Calculated properties

Task: estimate the GLLB-SC result for 3R-tungsten disulfide.
Answer: electron effective mass 0.54 electron masses